r2SCAN with half a core hole run on amorphous-phase Ga2O3, O atom (of a hydroxyl; neighbours Ga at 1.86 Å (which has 4 O), Ga at 1.95 Å (5 O); H at 1.009 Å; 1.01 Å from the defect) at interstitial H (charge +1; as a hydroxyl; nearest metals Ga at 2.4 Å, Ga at 2.4 Å, Ga at 2.6 Å, Ga at 2.7 Å and Ga at 3.4 Å), broadening width 1 eV, energies corrected to reproduce the experimental peak in ZnO (remark: such values missed their lab check; a learned potential made the glass) finished: oxygen K-edge XAS onset (0.25 Mb cross-section threshold) = 533.95 eV, O K-edge XAS centroid (528–548 eV) = 540.38 eV, O K-edge XANES peak energy (peak 1 of 3) = 537.4 eV, energy position of oxygen K-edge XANES peak 2 of 3 = 539.9 eV, O K-edge absorption peak energy (3rd of 3 peaks) = 542.3 eV
LAK with a full core hole on r2SCAN geometries run on amorphous In-Zn-O with In:Zn = 1:1, O atom (neighbours Zn at 1.92 Å (which has 4 O), In at 2.10 Å (5 O), In at 2.11 Å (6 O)), melt-quench model no. 5, without defects, 1 eV smearing, energy calibration from the experimental ZnO peak position (remark: such values missed their lab check; a learned potential made the glass) finished: oxygen K-edge XAS onset (0.25 Mb cross-section threshold) = 531.26 eV, O K-edge XAS centroid (528–548 eV) = 538.26 eV, O K-edge XANES peak energy (peak 1 of 2) = 532.9 eV, energy position of oxygen K-edge XANES peak 2 of 2 = 537.7 eV
r2SCAN with a full core hole run on amorphous In-Zn-O with In:Zn = 2:1, O atom (neighbours Zn at 2.03 Å (which has 4 O), Zn at 2.08 Å (4 O), In at 2.09 Å (5 O), In at 2.17 Å (5 O); 3.36 Å from the defect) at an O vacancy (charge +2; the missing O was bonded to 3 In; nearest metals In at 2.0 Å, In at 2.3 Å, Zn at 3.3 Å, In at 3.3 Å and In at 3.6 Å), broadening width 1 eV, energies corrected to reproduce the experimental peak in ZnO (remark: such values missed their lab check; a learned potential made the glass; the structure isn't a minimum in HSE06; includes a lasting rearrangement of the glass) finished: oxygen K-edge XAS onset (0.25 Mb cross-section threshold) = 531.33 eV, O K-edge XAS centroid (528–548 eV) = 538.44 eV, O K-edge XANES peak energy (peak 1 of 5) = 533.2 eV, energy position of oxygen K-edge XANES peak 2 of 5 = 536.5 eV, O K-edge absorption peak energy (3rd of 5 peaks) = 538.4 eV, 4th peak energy in O K-XANES (of 5 peaks) = 542.9 eV
LAK with a full core hole on r2SCAN geometries run on amorphous In-Ga-Zn oxide (In:Ga:Zn = 2:3:1), O atom (neighbours Ga at 1.95 Å (which has 5 O), In at 2.18 Å (6 O), In at 2.18 Å (6 O), In at 2.32 Å (5 O)), defect-free, quenched sample 4, 1 eV broadening, energy scale calibrated to ZnO's measured peak (remark: such values missed their lab check; a learned potential made the glass) finished: oxygen K-edge XAS onset (0.25 Mb cross-section threshold) = 531.85 eV, O K-edge XAS centroid (528–548 eV) = 538.55 eV, O K-edge XANES peak energy (peak 1 of 3) = 533.3 eV, energy position of oxygen K-edge XANES peak 2 of 3 = 539.0 eV, O K-edge absorption peak energy (3rd of 3 peaks) = 544.6 eV
LAK with a full core hole on r2SCAN geometries run on amorphous InGaZnO4 of low density (4.75 g/cm³), O atom (neighbours Zn at 1.86 Å (which has 3 O), Ga at 1.93 Å (4 O), Ga at 1.98 Å (5 O); 3.73 Å from the defect) at an O vacancy (charge +2; the missing O was bonded to 2 In and 1 Zn; nearest metals In at 2.5 Å, Zn at 2.6 Å, In at 2.7 Å, Ga at 3.3 Å and Ga at 3.6 Å), 1 eV broadening, energy scale calibrated to ZnO's measured peak (remark: such values missed their lab check; a learned potential made the glass; the structure isn't a minimum in HSE06; includes a lasting rearrangement of the glass) finished: oxygen K-edge XAS onset (0.25 Mb cross-section threshold) = 531.60 eV, O K-edge XAS centroid (528–548 eV) = 538.47 eV, O K-edge XANES peak energy (peak 1 of 2) = 534.5 eV, energy position of oxygen K-edge XANES peak 2 of 2 = 541.0 eV
r2SCAN with a full core hole run on amorphous In-Ga-O with In:Ga = 3:1, O atom (neighbours Ga at 1.85 Å (which has 4 O), Ga at 1.88 Å (5 O), In at 2.30 Å (6 O), In at 2.44 Å (6 O)), melt-quench model no. 8, without defects, 1 eV smearing, energy calibration from the experimental ZnO peak position (remark: such values missed their lab check; a learned potential made the glass) finished: oxygen K-edge XAS onset (0.25 Mb cross-section threshold) = 532.66 eV, O K-edge XAS centroid (528–548 eV) = 538.91 eV, O K-edge XANES peak energy (peak 1 of 4) = 534.3 eV, energy position of oxygen K-edge XANES peak 2 of 4 = 538.2 eV, O K-edge absorption peak energy (3rd of 4 peaks) = 540.4 eV, 4th peak energy in O K-XANES (of 4 peaks) = 545.7 eV
LAK with a full core hole on r2SCAN geometries run on amorphous Ga-Zn-O with Ga:Zn = 1:2, O atom (neighbours Ga at 1.87 Å (which has 4 O), Zn at 1.93 Å (4 O), Zn at 2.00 Å (5 O), Zn at 2.01 Å (4 O)), melt-quench model no. 2, without defects, 1 eV smearing, energy calibration from the experimental ZnO peak position (remark: such values missed their lab check; a learned potential made the glass) finished: oxygen K-edge XAS onset (0.25 Mb cross-section threshold) = 532.80 eV, O K-edge XAS centroid (528–548 eV) = 538.80 eV, O K-edge XANES peak energy (peak 1 of 2) = 534.6 eV, energy position of oxygen K-edge XANES peak 2 of 2 = 537.3 eV
LAK with a full core hole on r2SCAN geometries run on amorphous oxide with a metal composition of In:Ga:Zn = 1:4:1, O atom (neighbours Ga at 1.85 Å (which has 4 O), Ga at 1.88 Å (4 O), Ga at 1.89 Å (5 O); 3.83 Å from the defect) at an O vacancy (charge +2; the missing O was bonded to 1 In and 2 Ga; nearest metals Ga at 2.1 Å, In at 2.1 Å, Ga at 2.6 Å, Ga at 3.0 Å and In at 3.5 Å), broadening width 1 eV, energies corrected to reproduce the experimental peak in ZnO (remark: such values missed their lab check; a learned potential made the glass) finished: oxygen K-edge XAS onset (0.25 Mb cross-section threshold) = 532.98 eV, O K-edge XAS centroid (528–548 eV) = 539.03 eV, O K-edge XANES peak energy (peak 1 of 3) = 535.0 eV, energy position of oxygen K-edge XANES peak 2 of 3 = 538.6 eV, O K-edge absorption peak energy (3rd of 3 peaks) = 543.2 eV
LAK with a full core hole on r2SCAN geometries run on amorphous In-Ga oxide (In:Ga = 2:1), O atom (neighbours In at 2.08 Å (which has 6 O), In at 2.11 Å (6 O), In at 2.26 Å (7 O)), defect-free, quenched sample 2, 1 eV broadening, energy scale calibrated to ZnO's measured peak (remark: such values missed their lab check; a learned potential made the glass) finished: oxygen K-edge XAS onset (0.25 Mb cross-section threshold) = 531.19 eV, O K-edge XAS centroid (528–548 eV) = 538.22 eV, O K-edge XANES peak energy (peak 1 of 4) = 532.9 eV, energy position of oxygen K-edge XANES peak 2 of 4 = 535.9 eV, O K-edge absorption peak energy (3rd of 4 peaks) = 539.3 eV, 4th peak energy in O K-XANES (of 4 peaks) = 546.3 eV
LAK with a full core hole on r2SCAN geometries run on amorphous oxide with a metal composition of In:Ga:Zn = 2:1:3, O atom (of a hydroxyl; neighbours In at 2.12 Å (which has 4 O), In at 2.32 Å (5 O), In at 2.60 Å (6 O); H at 0.973 Å; 0.97 Å from the defect) at interstitial H (charge +1; as a hydroxyl; nearest metals In at 2.5 Å, In at 2.7 Å, In at 2.8 Å, Zn at 2.9 Å and Zn at 3.1 Å), broadening width 1 eV, energies corrected to reproduce the experimental peak in ZnO (remark: such values missed their lab check; a learned potential made the glass) finished: oxygen K-edge XAS onset (0.25 Mb cross-section threshold) = 533.09 eV, O K-edge XAS centroid (528–548 eV) = 538.82 eV, O K-edge XANES peak energy (peak 1 of 2) = 535.0 eV, energy position of oxygen K-edge XANES peak 2 of 2 = 539.3 eV
r2SCAN with half a core hole run on amorphous In-Ga-Zn oxide (In:Ga:Zn = 4:2:3), O atom (neighbours In at 2.06 Å (which has 5 O), In at 2.15 Å (6 O), In at 2.25 Å (5 O)), defect-free, quenched sample 6, 1 eV broadening, energy scale calibrated to ZnO's measured peak (remark: such values missed their lab check; a learned potential made the glass) finished: oxygen K-edge XAS onset (0.25 Mb cross-section threshold) = 530.76 eV, O K-edge XAS centroid (528–548 eV) = 538.27 eV, O K-edge XANES peak energy (peak 1 of 4) = 532.9 eV, energy position of oxygen K-edge XANES peak 2 of 4 = 536.1 eV, O K-edge absorption peak energy (3rd of 4 peaks) = 544.0 eV, 4th peak energy in O K-XANES (of 4 peaks) = 546.9 eV
r2SCAN with a full core hole run on amorphous Ga-Zn-O with Ga:Zn = 5:1, O atom (neighbours Ga at 1.85 Å (which has 4 O), Ga at 1.96 Å (4 O), Zn at 2.01 Å (4 O), Ga at 2.25 Å (5 O); 3.12 Å from the defect) at an O vacancy (charge +2; the missing O was bonded to 1 Ga and 2 Zn; nearest metals Ga at 2.3 Å, Zn at 2.9 Å, Ga at 2.9 Å, Zn at 2.9 Å and Ga at 3.3 Å), broadening width 1 eV, energies corrected to reproduce the experimental peak in ZnO (remark: such values missed their lab check; a learned potential made the glass) finished: oxygen K-edge XAS onset (0.25 Mb cross-section threshold) = 532.85 eV, O K-edge XAS centroid (528–548 eV) = 538.93 eV, O K-edge XANES peak energy (peak 1 of 4) = 534.8 eV, energy position of oxygen K-edge XANES peak 2 of 4 = 538.7 eV, O K-edge absorption peak energy (3rd of 4 peaks) = 541.2 eV, 4th peak energy in O K-XANES (of 4 peaks) = 544.6 eV
r2SCAN with half a core hole run on amorphous In-Ga-O with In:Ga = 1:2, mean spectrum of 8 random O atoms, melt-quench model no. 5, without defects, 1 eV smearing, energy calibration from the experimental ZnO peak position (remark: such values missed their lab check; a learned potential made the glass) finished: oxygen K-edge XAS onset (0.25 Mb cross-section threshold) = 532.03 eV, O K-edge XAS centroid (528–548 eV) = 538.84 eV, O K-edge XANES peak energy (peak 1 of 2) = 534.3 eV, energy position of oxygen K-edge XANES peak 2 of 2 = 536.6 eV
r2SCAN with half a core hole run on amorphous In-Ga oxide (In:Ga = 1:5), O atom (neighbours Ga at 1.86 Å (which has 4 O), Ga at 1.87 Å (4 O), In at 2.17 Å (6 O)), defect-free, quenched sample 8, 1 eV broadening, energy scale calibrated to ZnO's measured peak (remark: such values missed their lab check; a learned potential made the glass) finished: oxygen K-edge XAS onset (0.25 Mb cross-section threshold) = 532.44 eV, O K-edge XAS centroid (528–548 eV) = 539.12 eV, O K-edge XANES peak energy (peak 1 of 4) = 534.3 eV, energy position of oxygen K-edge XANES peak 2 of 4 = 538.3 eV, O K-edge absorption peak energy (3rd of 4 peaks) = 539.9 eV, 4th peak energy in O K-XANES (of 4 peaks) = 544.4 eV
r2SCAN with a full core hole run on amorphous In-Ga-O with In:Ga = 1:1, O atom (neighbours Ga at 1.94 Å (which has 5 O), Ga at 2.09 Å (6 O), In at 2.22 Å (5 O), In at 2.24 Å (6 O)), melt-quench model no. 5, without defects, 1 eV smearing, energy calibration from the experimental ZnO peak position (remark: such values missed their lab check; a learned potential made the glass) finished: oxygen K-edge XAS onset (0.25 Mb cross-section threshold) = 532.24 eV, O K-edge XAS centroid (528–548 eV) = 538.45 eV, O K-edge XANES peak energy (peak 1 of 2) = 535.8 eV, energy position of oxygen K-edge XANES peak 2 of 2 = 544.5 eV
LAK with a full core hole on r2SCAN geometries run on amorphous Ga-Zn-O with Ga:Zn = 1:1, O atom (neighbours Ga at 1.81 Å (which has 4 O), Ga at 1.93 Å (5 O), Zn at 1.94 Å (4 O)), melt-quench model no. 2, without defects, 1 eV smearing, energy calibration from the experimental ZnO peak position (remark: such values missed their lab check; a learned potential made the glass) finished: oxygen K-edge XAS onset (0.25 Mb cross-section threshold) = 532.25 eV, O K-edge XAS centroid (528–548 eV) = 538.76 eV, O K-edge XANES peak energy (peak 1 of 2) = 534.5 eV, energy position of oxygen K-edge XANES peak 2 of 2 = 537.4 eV
LAK with a full core hole on r2SCAN geometries run on amorphous oxide with a metal composition of In:Ga:Zn = 2:2:1, O atom (neighbours Ga at 1.95 Å (which has 5 O), Ga at 2.05 Å (5 O), In at 2.19 Å (5 O), In at 2.29 Å (6 O)), melt-quench model no. 7, without defects, 1 eV smearing, energy calibration from the experimental ZnO peak position (remark: such values missed their lab check; a learned potential made the glass) finished: oxygen K-edge XAS onset (0.25 Mb cross-section threshold) = 532.16 eV, O K-edge XAS centroid (528–548 eV) = 538.64 eV, O K-edge XANES peak energy (peak 1 of 3) = 534.7 eV, energy position of oxygen K-edge XANES peak 2 of 3 = 537.9 eV, O K-edge absorption peak energy (3rd of 3 peaks) = 542.2 eV
LAK with a full core hole on r2SCAN geometries run on amorphous oxide with a metal composition of In:Ga:Zn = 2:1:1, O atom (neighbours Ga at 1.83 Å (which has 4 O), Zn at 1.93 Å (5 O), In at 2.25 Å (6 O)), melt-quench model no. 8, without defects, 1 eV smearing, energy calibration from the experimental ZnO peak position (remark: such values missed their lab check; a learned potential made the glass) finished: oxygen K-edge XAS onset (0.25 Mb cross-section threshold) = 531.95 eV, O K-edge XAS centroid (528–548 eV) = 538.38 eV, O K-edge XANES peak energy (peak 1 of 2) = 534.9 eV, energy position of oxygen K-edge XANES peak 2 of 2 = 542.1 eV
r2SCAN with half a core hole run on amorphous In-Ga-Zn oxide (In:Ga:Zn = 10:1:1), O atom (of those within 4 Å) whose 1s level changes most at an O vacancy (charge +2) (remark: such values missed their lab check; a learned potential made the glass; some sites aren't minima in HSE06; some sites include a lasting rearrangement of the glass) finished: O K-edge absorption onset averaged over the 8 sites bonded to 3 In and 1 Zn (0.25 Mb threshold, 1 eV broadening, calibrated to the measured ZnO peak) = 531.02 eV, O K-edge XAS onset energy averaged over the 10 sites coordinated by 4 In (at a cross section of 0.25 Mb, broadened by 1 eV, aligned to the experimental ZnO peak) = 531.13 eV, site-averaged O K-edge XANES centroid (33 sites, range 528–548 eV, broadening 1 eV, aligned to the experimental ZnO peak) = 538.30 eV, O K-edge absorption centroid (528–548 eV, 1 eV broadening, calibrated to the measured ZnO peak, minimum over 33 sites) = 537.62 eV, highest of 33 site-resolved oxygen K-edge absorption centroids (taken from 528 to 548 eV, spectra broadened by 1 eV and calibrated to the experimental ZnO peak) = 538.74 eV, dispersion (1 s.d.) of oxygen K-edge X-ray absorption centroids across 33 sites = 0.30 eV
r2SCAN with a full core hole run on amorphous oxide with a metal composition of In:Ga:Zn = 1:1:2, O atom (neighbours Ga at 1.87 Å (which has 4 O), Zn at 2.00 Å (4 O), In at 2.04 Å (4 O); 2.48 Å from the defect) at an O vacancy (charge +2; the missing O was bonded to 1 In, 1 Ga and 1 Zn; nearest metals In at 2.2 Å, Ga at 2.3 Å, Zn at 2.4 Å, Zn at 3.2 Å and Zn at 3.3 Å), broadening width 1 eV, energies corrected to reproduce the experimental peak in ZnO (remark: such values missed their lab check; a learned potential made the glass) finished: oxygen K-edge XAS onset (0.25 Mb cross-section threshold) = 530.62 eV, O K-edge XAS centroid (528–548 eV) = 538.38 eV, O K-edge XANES peak energy (peak 1 of 3) = 531.1 eV, energy position of oxygen K-edge XANES peak 2 of 3 = 535.5 eV, O K-edge absorption peak energy (3rd of 3 peaks) = 546.3 eV
r2SCAN with a full core hole run on amorphous In-Zn-O with In:Zn = 5:1, O atom (of a hydroxyl; neighbours Zn at 1.98 Å (which has 4 O), Zn at 2.12 Å (5 O), In at 2.21 Å (6 O); H at 1.026 Å; 1.03 Å from the defect) at interstitial H (charge +1; as a hydroxyl; nearest metals Zn at 2.5 Å, Zn at 2.5 Å, In at 2.7 Å, In at 2.7 Å and In at 2.8 Å), broadening width 1 eV, energies corrected to reproduce the experimental peak in ZnO (remark: such values missed their lab check; a learned potential made the glass) finished: oxygen K-edge XAS onset (0.25 Mb cross-section threshold) = 533.39 eV, O K-edge XAS centroid (528–548 eV) = 539.56 eV, O K-edge XANES peak energy (peak 1 of 2) = 536.7 eV, energy position of oxygen K-edge XANES peak 2 of 2 = 540.3 eV
r2SCAN with half a core hole run on amorphous In-Ga-Zn oxide (In:Ga:Zn = 1:2:1), O atom (neighbours Ga at 1.85 Å (which has 4 O), Ga at 1.87 Å (4 O), Zn at 1.94 Å (3 O); 2.62 Å from the defect) at an O vacancy (charge 0; the missing O was bonded to 2 In, 1 Ga and 1 Zn; nearest metals Zn at 1.7 Å, In at 2.1 Å, In at 2.1 Å, Ga at 2.5 Å and In at 3.3 Å), 1 eV broadening, energy scale calibrated to ZnO's measured peak (remark: such values missed their lab check; a learned potential made the glass) finished: oxygen K-edge XAS onset (0.25 Mb cross-section threshold) = 532.74 eV, O K-edge XAS centroid (528–548 eV) = 539.15 eV, O K-edge XANES peak energy (peak 1 of 4) = 534.6 eV, energy position of oxygen K-edge XANES peak 2 of 4 = 537.9 eV, O K-edge absorption peak energy (3rd of 4 peaks) = 543.1 eV, 4th peak energy in O K-XANES (of 4 peaks) = 546.0 eV
r2SCAN with a full core hole run on amorphous oxide with a metal composition of In:Ga:Zn = 3:2:1, O atom (of a hydroxyl; neighbours Zn at 2.14 Å (which has 5 O), In at 2.18 Å (5 O), In at 2.36 Å (6 O), In at 2.50 Å (6 O); H at 0.978 Å; 0.98 Å from the defect) at interstitial H (charge +1; as a hydroxyl; nearest metals In at 2.3 Å, In at 2.5 Å, In at 2.6 Å, Zn at 2.7 Å and In at 2.8 Å), broadening width 1 eV, energies corrected to reproduce the experimental peak in ZnO (remark: such values missed their lab check; a learned potential made the glass) finished: oxygen K-edge XAS onset (0.25 Mb cross-section threshold) = 533.46 eV, O K-edge XAS centroid (528–548 eV) = 539.49 eV, O K-edge XANES peak energy (peak 1 of 3) = 537.9 eV, energy position of oxygen K-edge XANES peak 2 of 3 = 540.9 eV, O K-edge absorption peak energy (3rd of 3 peaks) = 546.1 eV
r2SCAN with a full core hole run on amorphous Ga-Zn-O with Ga:Zn = 2:1, O atom (neighbours Ga at 1.87 Å (which has 5 O), Zn at 1.87 Å (3 O), Zn at 1.93 Å (4 O)), melt-quench model no. 2, without defects, 1 eV smearing, energy calibration from the experimental ZnO peak position (remark: such values missed their lab check; a learned potential made the glass) finished: oxygen K-edge XAS onset (0.25 Mb cross-section threshold) = 531.85 eV, O K-edge XAS centroid (528–548 eV) = 538.89 eV, O K-edge XANES peak energy (peak 1 of 3) = 534.4 eV, energy position of oxygen K-edge XANES peak 2 of 3 = 536.8 eV, O K-edge absorption peak energy (3rd of 3 peaks) = 541.1 eV